compound & space group & method & remark & mixing energy relative to MgPtSb and MgAgSb in the F-43m structure [meV atom⁻¹] \\
\hline
Mg4Ag3PtSb4 & P-43m & LAK & doubtful & -2.376 \\